Computed values

Compound & System & Theory & Remark & Result \\
\hline
regular Si atom (as a self-trapping site) near the interface of SiO2 on Si3N4 & 5.4 Å deep in the a-Si$_3$N$_4$ layer measured from interface 1, bonded to 4 N & DFT-r2SCAN & one site in one model; the glass itself may hold the carrier; the carrier is trapped on other atoms nearby; not converged with the cell's size; the same calculation in HSE06 missed its lab check & trap energy E$_T$ − E$_V$ for the -1/-2 transition, with respect to the a-Si$_3$N$_4$ valence band 3.43 eV \\
near-interface N vacancy in Si$_3$N$_4$/GaN(1$\bar{1}$00) & 5.2 Å deep in the a-Si$_3$N$_4$ layer measured from interface 2, bonded to 3 Si & DFT-HSE06 & one site in one model; a metastable level; its rebonding leaves an atom further out short of a bond; this method missed its lab check & trap energy E$_T$ − E$_V$ for the +2/+1 transition, with respect to the a-Si$_3$N$_4$ valence band 1.33 eV; E$_C$ − E$_t$ (+2/+1, a-Si$_3$N$_4$) 3.11 eV \\
a Si vacancy near the interface of Si3N4 on Si(001) & 5.4 Å into the Si from interface 1, at a site bonded to 4 Si & DFT-HSE06 & one site in one model; one charge is only metastable; this method missed its lab check & trap energy E$_T$ − E$_V$ for the +1/0 transition, with respect to the a-Si$_3$N$_4$ valence band 1.42 eV; E$_C$ − E$_t$ (+1/0, a-Si$_3$N$_4$) 3.02 eV \\